* CoGaGe, (110)-cut slab, about 10 Å thick (on the ordered crystal's own axes): MS1 work function 4.67 eV
* Hg2NbF6 (P-31m), (10-10) surface, 4.3 Å film: GGA-PBEsol work function 6.13 eV
* Ti2RuNi2Al5 (P4/mmm), (101) facet, 8.6 Å film: HSE work function 3.89 eV
* SnGe2 (Cmcm), (001) surface, 13.7 Å film, hydrogen-capped: HSE work function 3.99 eV
* InAu3Sn (Pmmn), (100) facet, 7.4 Å film: LDA work function 4.70 eV
* CrCoPt2 (I4/mmm), (100) facet, 3.7 Å film: PBEsol+SOC (remark: not the ground state) work function 4.91 eV
* Rh2In2Sn (P4/mbm), (100) facet, 10.6 Å film: GGA-PBEsol work function 4.43 eV
* TaNb4 (I4/m), (001) surface, 8.2 Å film: r2SCAN+D3(BJ)-ATM work function 3.57 eV